Computed values

anisotropic Eliashberg theory in r2SCAN gives ε-Cu3Sn (space group Pmmn) a r2SCAN superconducting critical temperature from the anisotropic Eliashberg equations of 0.0 K. Experimentally, Cu3Sn (phase not stated) has a superconducting temperature of 1.31 K.
r²SCAN predicts that trigonal AlLi8N (space group #156) has a width of the hyperbolic energy window of 0.00 eV, a chroma √(a*² + b*²) of 3, a L* colour parameter of 97, a CIELAB red–green component of -2, a b* (yellowness/blueness) of 3 and a minimum ħω_p over polarizations of 1.00 eV.
r2SCAN+rVV10 predicts that cubic ordered GaSb0.25As0.75 (space group #215) (remark: without LO-TO splitting) has a highest Γ-point phonon frequency of 256 cm-1.
r²SCAN predicts that trigonal WZr2C3 (space group #164) has an atomic volume of 12.0 Å^3/atom.
r2SCAN+rVV10 gives InSb-IV (space group #63) an incompressibility of 43 GPa. In the lab, InSb (zincblende, F-43m) shows a bulk modulus of 47 GPa.
r²SCAN predicts that the (0001) surface of Cu2ZnGaSi2P3S3 (space group P31) has an E_surf of 0.80 J/m².
r²SCAN predicts that the (10-14) surface of Ti3W4C7 (space group R-3m) has an E_surf of 3.23 J/m².
r²SCAN predicts that cubic SrTe2 (space group #205) has an atomic volume of 41.3 Å^3/atom.
a fit to the RPA's screening (on r2SCAN's bands) predicts that ZnSiO3 (space group P21) has a range-separation parameter of 1.37 Å⁻¹.
r²SCAN gives monoclinic ThPb5K3F17 (10-1) (space group #6) an E_surf of 0.33 J/m².
r2SCAN+rVV10 predicts that orthorhombic BaGe2PN5 (space group #19) has an atomic volume of 13.2 Å^3/atom.
r²SCAN predicts that oP10-CrB4 has a modulus of elasticity in shear of 280 GPa and a Young's modulus of elasticity of 632 GPa.
r²SCAN gives orthorhombic Sc2YO4 (space group #63) a ρ_ph(300 K) along the best-conducting direction (r2SCAN) of 25.04 micro-ohm cm, a r2SCAN electrical resistivity anisotropy ratio (max/min) of 7.27, a phonon-limited resistivity at 77 K from the Ziman formula (r2SCAN) of 4.23 micro-ohm cm, a temperature coefficient of the phonon-limited resistivity at 300 K in r2SCAN of 0.441 % per K, a Drude momentum relaxation time at T = 300 K calculated with r²SCAN of 10.9 fs and an intraband plasma energy at the r2SCAN level of 2.85 eV.
LDA predicts that tetragonal ordered Ga0.5Al0.5Bi (space group #122) has a total magnetic moment per atom of 0.00 μ_B/atom.
the Bethe-Salpeter equation (on r2SCAN's bands) gives triclinic SnSO4 (space group #2) a BSE-calculated electron–hole binding energy of the lowest-lying spin-singlet exciton of 0.500 eV, an exciton singlet–triplet splitting of 593.2 meV, a lowest bright exciton oscillator strength for optimally polarised light of 8.6 per nm³, a total oscillator strength of the lowest bright exciton of 2.87 per nm³, an energy of the first non-dark singlet exciton relative to the lowest singlet of 78 meV and a splitting between the lowest singlet and the lowest bright exciton of 78 meV.
linear response in r2SCAN gives tetragonal Ti5Si3 (space group #140) (spin-orbit: if heavy) an electron-phonon coupling strength of 0.36.
GW (G0W0 from r2SCAN) predicts that triclinic ordered Cs0.5Li0.5ZnBr3 (space group #1) has a calculated electronic band gap of 6.33 eV.
r2SCAN, with independent particles gives tetragonal Ir2Os2ThSrSi4 (space group #115) a k_film(193 nm) of 2.04, a n (film, λ = 193 nm) of 1.95 and a thickness giving an optical density (OD) of 3 at a wavelength of 193 nm of 52 nm.
r²SCAN gives trigonal TiNiTe2 (space group #164) a ΔE_f of -0.49 eV/atom.
r2SCAN+rVV10 gives half-Heusler BiNiMg a ΔE_f of -0.21 eV/atom.
B3LYP gives orthorhombic NaAlC2N4 (space group #60) a static dielectric constant of 8.7.
r²SCAN gives cubic LuB12 (210) (space group #225) an E_surf of 2.91 J/m².
r2SCAN+rVV10 predicts that the (130) surface of Ba4PdAs2 (space group Cc) (remark: may be polar) has an E_surf of 0.66 J/m².
r²SCAN gives Sr2EuMgSi2O8 (space group P-1) a ΔE_f of -3.24 eV/atom.